{"compound": "WCuAl2", "space_group": "I4/mmm", "method": "MACE-MPA-0 (machine-learned potential)", "mean atomic volume [Å^3/atom]": 14.2}